DFT results

1. ZrSnSe₄, two-dimensional crystal: PET-OMat-S (machine-learned potential) min. optical phonon freq. at Γ (imag. as negative) 18.42 1/cm
2. ordered CdIn₀.₅Ga₁.₅O₄ (R3̄m): MACE-MPA-0 (machine-learned potential) min. optical phonon freq. at Γ (imag. as negative) 101.4 1/cm
3. ordered In₀.₅Ga₀.₅N (P3m1), at 3 GPa: PBEsol min. optical phonon freq. at Γ (imag. as negative) 104.0 1/cm
4. CdCaO2 (P-4m2): PBEsol min. optical phonon freq. at Γ (imag. as negative) 129.8 1/cm
5. PbGa₂Te₄ (I4̄m2): SevenNet-0 (machine-learned potential) min. optical phonon freq. at Γ (imag. as negative) -97.81 1/cm
6. ordered W₀.₅Mo₀.₅ (Cmmm): CHGNet 0.3.0 (machine-learned potential) min. optical phonon freq. at Γ (imag. as negative) 80.04 1/cm
7. antiperovskite Ca₃PbO: MACE-MPA-0 (machine-learned potential) min. optical phonon freq. at Γ (imag. as negative) 81.71 1/cm
8. trigonal Te (P3221): PET-OMat-S (machine-learned potential) min. optical phonon freq. at Γ (imag. as negative) 78.66 1/cm
9. ordered HgS₀.₂Te₀.₈ (R3m): MACE-MPA-0 (machine-learned potential) min. optical phonon freq. at Γ (imag. as negative) 17.01 1/cm
10. HfCo₆Si₂Ge₄ (P6̄m2): MACE-MPA-0 (machine-learned potential) min. optical phonon freq. at Γ (imag. as negative) -47.48 1/cm
11. Fe3Al (Fm-3m), on the lattice of Fe3Ga: PET-OMat-S (machine-learned potential) min. optical phonon freq. at Γ (imag. as negative) 195.0 1/cm
12. Li₆CdIn₅ (P3m1): MACE-MPA-0 (machine-learned potential) min. optical phonon freq. at Γ (imag. as negative) 29.69 1/cm